First-principles data

crystal, space group, system, method, remark, result
the reaction Ti(CH3)Cl3* + H* → TiCl3* + CH4* on Al-terminated Al3Ti(110), -, -, harmonic transition-state theory on r²SCAN+rVV10//rev-vdW-DF2, "the same calculation in rev-vdW-DF2 missed its lab check on barriers; may include the slab's own magnetism; the barrier may be far too high, as the path may not begin at the reactant's lowest pose", "300 °C reverse rate constant per site at unit coverages, log10(k/s⁻¹) 0.3"
GaN, P6_3mc, "substitutional Fe on the Ga site at a perfect basal ⟨a⟩ screw dislocation, Burgers vector 1/3⟨11-20⟩, line along ⟨11-20⟩, core structure: shuffle set, in the middle of a six-membered ring, one defect per 12.7 Å of line", HSE06 on r²SCAN geometries, the same calculation in r2SCAN missed its lab check in Si, binding energy to the dislocation (positive = attractive) at a Fermi level 0.16 eV above the VBM 0.65 eV; binding energy to the dislocation (positive = attractive) at a Fermi level 2.98 eV above the VBM 1.00 eV
Ta2N, P-31m, "Fe on Ta's site, rich limits set by the pure elements or spontaneous vacancies, ignoring other compounds", DFT (r2SCAN), not checked against measurements, dissolution energy of Fe from bulk Fe (Ta-rich) 1.98 eV; dissolution energy of Fe from bulk Fe (N-rich) 0.44 eV
rutile SnO2, P42/mnm, "Co on Sn's site, charge +1, spin 1, about C2v symmetry, nucleus: Sn with 6 O at 2.04 to 2.13 Å, 3.58 Å from the atom with the most spin, mean of 2 alike", r²SCAN on HSE06 geometries, the ground state is unsure, Voronoi spin population of the atom -0.001 electrons
WC, P-6m2, "interstitial P, P takes a site of C and pushes that atom out, under 1 bar of P2, if no compound forms", RPBE on rescaled r²SCAN geometries, "not checked against measurements; the small cell strains the interstitial, raising its energy", log₁₀ solubility of P (P/host atomic ratio) at 100 °C -74.2; log₁₀ solubility of P (P/host atomic ratio) at 400 °C -43.2; log₁₀ solubility of P (P/host atomic ratio) at 800 °C -28.8
amorphous InGaZnO4 of low density (5.24 g/cm³), -, "O atom (of a hydroxyl; neighbours Zn at 2.11 Å (which has 4 O), In at 2.28 Å (6 O), In at 2.37 Å (6 O); H at 0.975 Å; 0.97 Å from the defect) at interstitial H (charge +1; as a hydroxyl; nearest metals Zn at 2.5 Å, Zn at 2.5 Å, In at 2.8 Å, In at 2.8 Å and Ga at 2.9 Å), 1 eV broadening, energy scale calibrated to ZnO's measured peak", r²SCAN with a full core hole, such values missed their lab check; a learned potential made the glass; includes a lasting rearrangement of the glass, O K-edge XANES onset energy at σ = 0.25 Mb 533.36 eV; spectral centroid Ec of the oxygen K-edge absorption in the range 528 to 548 eV 538.92 eV; photon energy of the 1st of 2 absorption maxima at the oxygen K edge 536.7 eV; position of the 2nd of 2 oxygen K-edge absorption peaks 539.0 eV
a Ga vacancy near the interface of pseudomorphic Al0.25Ga0.75N on GaN(0001), -, "6.1 Å into the Al0.25Ga0.75N from interface 2, the N face, (000-1), of GaN against Al0.25Ga0.75N, at a site bonded to 4 N", hybrid DFT (HSE06), one site in one model; a metastable level; a broken-symmetry spin state; this method missed its lab check, "+1/0 CTL relative to the GaN VBM 0.60 eV; EC − Et (+1/0, GaN) 2.61 eV; +1/0 CTL relative to the Al0.25Ga0.75N VBM 0.87 eV; EC − Et (+1/0, Al0.25Ga0.75N) 2.84 eV"
"SiO2(101) (α-cristobalite, 4.9 single silanols/nm²)", -, "band of the Si-O stretch of OH bonded to Si (mixed with the motion of the slab's own bonds; bend of OH bonded to Si; the higher in wavenumber of 2 such; 4 modes per cell) at the reacting site after the step Zn-O-H* + HfCl4 → Zn-O-HfCl3* + HCl (earlier: ZnMe2 binds at O-H and loses Me as CH4, then H2O replaces the grafted group's Me with OH, releasing CH4), 1.6 nm² per periodic cell", DFT-PBEsol, not checked against measurements; the product may have lower forms, out-of-plane IR intensity per cell 190 km/mol
amorphous GeS2, -, "reaction S-S + H2 → S-H + H-S of one molecule with one S-S bond, at one 2.05 Å bond picked for a low transition state and as typical, with the attacked S bonded to 1 S and 1 Ge, and the leaving S to 1 S and 1 Ge at an angle of 100° to the bond", r²SCAN+rVV10, this method missed its lab check on reaction energies; a learned potential made the glass; includes a lasting rearrangement of the glass, change in Gibbs free energy on reaction at 1 bar per gaseous species and 25 °C -0.02 eV; change in Gibbs free energy on reaction at 1 bar per gaseous species and 400 °C 0.40 eV; change in Gibbs free energy on reaction at 1 bar per gaseous species and 900 °C 0.95 eV
H elimination from adsorbed SiH2I2 to adsorbed SiHI2 on Si-terminated PtSi(011) (lattice axes b < a < c) carrying 17.7 Pt/nm², -, slab cell with a surface area of 1.58 nm², optB88-vdW//rev-vdW-DF2, the same calculation in rev-vdW-DF2 missed its lab check on clean surfaces' barriers; the saddle is mainly another motion than the bond's breaking, "apparent activation barrier, referenced to the gas-phase reactant -1.39 eV; transition-state destabilisation relative to the clean surface, both energies referenced to the gas (positive = less stable) -1.19 eV"
IrO2, P4_2/mnm, "Au diffusion by exchange with a vacancy, Ir sublattice, paired with V_Ir, rich limits at the elemental references or the onset of spontaneous vacancy formation, other compounds not considered", PBEsol on r²SCAN geometries, the same calculation in r2SCAN missed its lab check; a structure wasn't relaxed in its final electronic state; diffusion in real samples may be far faster, Q with thermal equilibrium vacancies (Ir-rich limit) 7.28 eV; Q with thermal equilibrium vacancies (O-rich limit) 4.63 eV
the reaction HCOOH* → CHOH* + O* on Mo(110) precovered with 2.9 (CH3)3CN per nm², -, 1.75 nm² cell, RPBE//rev-vdW-DF2, not checked against measurements, reaction energy with each species adsorbed separately -1.45 eV
amorphous Ga2O3, -, "Ga atom (neighbours O at 1.90, 1.90, 1.95, 1.95 and 1.96 Å; nearest metal Ga at 2.97 Å; 3.22 Å from the defect) at interstitial H (charge +1; as a hydroxyl; nearest metals Ga at 2.5 Å, Ga at 2.5 Å, Ga at 2.7 Å, Ga at 2.9 Å and Ga at 3.1 Å)", LAK ΔSCF on r²SCAN geometries, "not checked against measurements; a learned potential made the glass; without the cell's charged background, about 0.2 eV higher per unit of positive charge", gallium 2p core-level binding energy minus its mean value in the film without defects 0.25 eV
a shorted capacitor of polar (Pca21) Hf0.5Zr0.5O2 (001) between Ti-ended TiN(111) electrodes, -, "8 cation planes thick, ordered alloy, rock-salt TiN strained to fit the film, abrupt single-domain model, polarization counted from cubic fluorite, with 1/2 O removed for each outermost cation at its top interface, at the bottom electrode", LDA on r²SCAN+rVV10 geometries, the same calculation in r2SCAN+rVV10 missed its lab check; includes any change in the interface's bonding, electron barrier with polarization pointing away from the electrode minus that with it pointing toward the electrode 0.49 eV
otherwise adsorbate-free GaN(10-10) surface, -, "reaction H* + H* → H2(g) (recombinative desorption) at two bonded surface atoms (B-H and N-H), in-plane supercell area 1.32 nm²", RPBE//r²SCAN+rVV10, not checked against measurements, energy of reaction to the separated products 0.48 eV; energy of reaction to the adsorbed products (desorption not included) 0.52 eV; desorption energy of the gaseous product -0.04 eV
W substituting for Co at the coincidence interface of Si-terminated CoSi2(111) with β-Si3N4(0001), -, "one solute atom per 0.49 nm², matched at 4:1 surface cells, rotated by 0°, Si3N4 strained by -1.2% and -1.2%", RPBE, "the same calculation in r2SCAN missed its lab check; an idealized interface, with no sites tried inside the Si3N4; depends on the coverage, as the cell is narrow; the fracture surfaces are metastable", "free-surface minus interface segregation energy per solute atom (Rice-Wang, negative = embrittling), with the solute on the CoSi2 fracture surface 0.20 eV"
bare (100)-oriented copper surface, -, "C atom (in C2H5Zn; bonded to 2 H, C and Zn) of the adsorbed product of the step ZnEt2 → ZnEt* + Et*, surface coverage 0.99 nm⁻²", r²SCAN ΔSCF on r²SCAN+rVV10 geometries, "its lab check passed, but had no case like this; the product may have lower forms", "C 1s BE (vs. EF, one-point calibration to experiment) 283.11 eV"
(01-12) GaF3 at the fivefold site, -, "reaction Ga* + 3 F* + 3 SiH4(g) → Ga vacancy + GaH3(g) + 3 SiH3F(g) at a top Ga atom (originally bonded to 5 F), 2.01 nm² slab cell", r²SCAN+rVV10, this method missed its lab check on which materials etch, overall ΔE per removed atom 3.24 eV
the reaction Al(CH3)Cl2* → AlCl2* + CH3* on Al/Cu-terminated θ-CuAl2(101), -, -, optB88-vdW//rev-vdW-DF2, this method puts whole depositions too far uphill, reaction energy with each species adsorbed separately 0.23 eV
O interstitial near the amorphous ZrO2/amorphous Al2O3 interface, -, "0.9 Å into amorphous Al2O3 from interface 1, bonded to 2 Al + 1 Zr at charge +2 and to 3 Al at charge -2, EF at the VBM of amorphous ZrO2, relative to O2 molecules", HISS, one site in one model; the defect moves or rebonds away from this site; not checked against measurements, "formation energy, charge state +2 -3.29 eV; formation energy, charge state 0 0.05 eV"
reaction Ni(PF3)4(g) + 1/2 Si2H6(g) → NiSi(s) + 4 PF3(g) + 3/2 H2(g), -, -, optB88-vdW//rev-vdW-DF2, "this method missed its lab check, putting depositions too far uphill", "thermodynamic driving force as ΔG of reaction at 200 °C, each gas at 1 bar -2.26 eV; thermodynamic driving force as ΔG of reaction at 300 °C, each gas at 1 bar -2.83 eV; thermodynamic driving force as ΔG of reaction at 400 °C, each gas at 1 bar -3.40 eV"
surface-fluorinated monoclinic HfO2(-111) (F coverage: 18.3 atoms/nm²), -, "reaction Hf* + 4 F* + 2 Hacac(g) → Hf vacancy + HfF2(acac)2(g) + 2 HF(g) at a top Hf atom (originally bonded to 6 F; already out on the surface, 6.3 Å from its lattice site), 1.31 nm² supercell with the surface rebuilt", HSE06-D3(BJ)//r²SCAN+rVV10, "r2SCAN+rVV10 missed its lab check on which materials etch; the surface has many rebuilt forms, and lower ones may exist; the surface is metastable, as it has a lower form", overall ΔE per removed atom 1.91 eV
dissociation of adsorbed SiCl3OH into adsorbed SiCl3 and OH on the Si-terminated (112) surface of tetragonal WSi2 carrying 12.9 O atoms per nm², -, slab cell with a surface area of 1.24 nm², RPBE//rev-vdW-DF2, "the surface itself rearranges; the layer rearranges into a higher form than its reference, and a lower one may exist; may include a further rebuilding of the surface; only an estimate, as no saddle converged", reverse activation barrier from the separately adsorbed products 1.74 eV
interstitially incorporated Al in amorphous GeSe, -, "q = +1 e, Fermi level in mid-gap, arithmetic mean over the global-minimum sites of the cells", HSE06 on r²SCAN geometries, not checked against measurements; a learned potential made the glass, formation energy with μ_Al set to the energy of an isolated Al atom -4.45 eV
a free-standing (100) film of 6 cation layers cut from polar orthorhombic (Pca21) ZrO2, -, "polar axis c, 1×2 cell, bare, doped with 1 La for Zr and 1 F for O per 51 Å² cell, dopants in the middle layers", LDA on r²SCAN+rVV10 geometries, not checked against measurements, La doping energy relative to hexagonal La2O3 and HF as reactants and monoclinic ZrO2 and H2O as products -0.603 eV per La; absolute change in vacuum-level offset upon doping 0.26 eV
ferroelectric orthorhombic HfO2, -, "Y-vacancy pair (Y_Hf–V_O), charge +2, spin 1/2, on the O site with 3 Hf at a mean 2.10 Å, about C1 symmetry, nucleus: Y with 7 O at 2.17 to 2.82 Å, part of the defect, 2.34 Å from the atom with the most spin", hybrid DFT (HSE06), the electron may be partly the host's own, Voronoi spin population of the atom -0.001 electrons; d contribution to the site's PAW-sphere spin magnetisation -0.002 electrons; atomic f spin population ρf (PAW sphere) 0.001 electrons
an α-In2Se3-type monolayer of AlInSSe2 (Se-Al-S-In-Se from the bottom), -, "the polar form is the one with its fourfold metal below, in a form with sixfold metals and the middle anion centred (AbCaB), on the polar form's lattice", r²SCAN+rVV10, not checked against measurements, total energy referenced to the polar state 561.14 meV per 5-atom cell
Ru, P6_3/mmc, "decohesion at a (0001) layer of cobalt atoms substituting for ruthenium, 5.26 Co atoms/nm² (1 per 3 primitive surface cells), charge-neutral supercell, cleaved between atomic layers 2.13 Å apart", r²SCAN+rVV10 on r²SCAN geometries, the same calculation in r2SCAN missed its lab check, segregation energy per Co atom from the bulk to the relaxed fracture surface (negative for an embrittler) -0.46 eV; relative change in relaxed cleavage energy compared with the pristine crystal -6.0 %
"TiN/Al0.67Sc0.33N/TiN stack in short circuit ((0001)-oriented wurtzite film, Ti-terminated (111) electrodes)", -, "8 cation planes thick, ordered alloy with zigzag chains of the rarer cation, rock-salt TiN strained to fit the film, abrupt single-domain model, with Sc in place of all the outermost cations at its top interface, polarized toward the top interface, at the interface that the polarization points away from", r²SCAN+rVV10, not checked against measurements; the electrode is strained by up to 5.6%, "film–electrode spacing, measured from the outermost cations to the first electrode plane 2.46 Å; buckling Δz of the first electrode plane 0.08 Å; areal Bader charge density of the nearer half of the electrode 5.89 e/nm²; average net Bader charge of the outermost N in the film -2.18 e; furthest extent of the film's nitrogen beyond its last cation layer towards the electrode 0.85 Å"
Al diffusion along the Ir(111)/Ti-terminated TiN(111) coincidence interface, -, "coincidence-site match of 16:13 surface cells, θ = 13.9°, TiN strain 0.8%, 0.8%", DFT (r2SCAN), "this method missed its lab check; an idealized interface; metastable, as the host can rebuild around the defect", Al–V pair migration energy along [-101] (Ir sites) 2.64 eV; Al–V pair migration energy along [1-21] (Ir sites) 2.64 eV
amorphous In-Ga-Zn oxide (In:Ga:Zn = 4:1:1), -, "O atom (bonded to 3 In and 1 Zn; 2.02 Å from the defect) at an O vacancy holding two H (charge +2; as one H on metal and a hydroxyl; the missing O was bonded to 3 In; nearest metals In at 2.1 Å, In at 2.1 Å, In at 2.2 Å, In at 3.0 Å and In at 3.5 Å)", DFT (r2SCAN), "such values missed their lab check; a learned potential made the glass; the structure isn't a minimum in HSE06; the sign means little, as η is near 1", C_Q (e²qQ/h) of ¹⁷O 1.96 MHz; EFG asymmetry parameter η 0.97
Ruddlesden-Popper Sr5Ti4O13 supercell (2 f.u.) in which Ba replaces 4 of the Sr atoms, -, "lowest arrangement found, stress-free, space group Fmm2, the ideal Ruddlesden-Popper cell's axes a ≤ b", DFT (LDA), not checked against measurements; functionals disagree on how polar it is; includes local shifts around the defects, average polar displacement of Ti along a 0.015 Å; mean polar displacement Δ_Ti along b 0.015 Å; polar displacement parallel to c averaged over titanium sites 0.000 Å